Computed values

r2SCAN+rVV10 gives the reaction BuSH → SBu* + H* (by S-H scission; BuSH = butanethiol) on bare NiSi(010), in the setting Pnma, whose b is the shortest axis (1.13 nm² cell) (remark: the slab has a lower form) a dTS(S–H) of the bond cleaved in the reaction of 1.48 Å, a lower bound on the imaginary frequency along the reaction coordinate at the transition state of 233 cm^-1 and a zero-point vibrational energy (ZPVE) correction to the transition-state energy vs separated reactants of -0.08 eV.